Calculated properties

Al1 In1 N4 Sc1 Y1 (space group #25)
functional: DFT-PBEsol
remark: doubtful: the cell and its end members may not have kept one structure
energy of mixing from YScIn2N4 and YScAl2N4 in the Pmm2 structure: 87.04 meV/atom